Zr2HgAl in Amm2 by LAK (remark: doubtful: it includes the strain energy of another functional's geometry) → E − E(P4/mmm) 30.31 meV atom⁻¹
Sn₃MoS₄Se₄ in P3m1, trigonal by SCAN+rVV10 → calculated band gap 0.0 eV
Au₄B in R-3m, rhombohedral by r²SCAN → DOS within ~0.2 eV of EF 0.328 states/eV per atom
Pb₂SrSb₂ in R-3m, rhombohedral by MACE-MPA-0 (machine-learned potential) → B0 17 GPa
CoNi4Ag3 in P4mm, +3% biaxial strain in the (100) plane, other dimensions held by r²SCAN → DOS within ~0.2 eV of EF 0.823 states/eV per atom, electron spin polarization in an energy window around EF -62.62 %, maximum site-projected spin moment 2.069 μ_B
RuTaHf₂ in P4/mmm, tetragonal by TM → atomic volume 18 Å^3/atom
ordered In₀.₂₅Al₀.₇₅Se in P6₃mc, hexagonal by PBEsol+D3(BJ) → calculated band gap 0.8 eV
Y2Pd2O5 in P42/m by GGA-PBEsol → density 7.117 g/cm3, average nearest-neighbor distance 2.071 Å, lattice constant a 6.363 Å, unit cell dimension c 5.424 Å, ⟨d⟩ from the Pd site to its 4 NNs 2.009 Å